First-principles data

crystal; symmetry; system; method; remark; result
tetragonal ZnBe₂Rh₂(210); P4/mbm, No. 127; -; the study of adsorption in HSE06 (starting from r²SCAN's structures); -; "HSE06 adsorption energy of H -0.78 eV; E_ads of CO (HSE06) -2.007 eV; HSE06 adsorption energy difference E_ads(H) − E_ads(CO) 1.22 eV"
tetragonal MgKAs(001); P4/nmm, No. 129; -; the study of adsorption in HSE06 (starting from r²SCAN+rVV10's structures); at this coverage; HSE06 adsorption energy of H 1.35 eV
Ti4In2C; Pnnm; (010) surface; the study of adsorption in HSE06 (starting from r²SCAN's structures); -; HSE06 adsorption energy of H -0.83 eV
hexagonal NbGe₂(112̄1); P6₂22, No. 180; -; the study of adsorption in HSE06 (starting from r²SCAN's structures); -; "HSE06 adsorption energy of H -0.14 eV; HSE06 adsorption energy of S -1.42 eV; ΔΔE_ads(H − S) from HSE06 hybrid DFT 1.28 eV"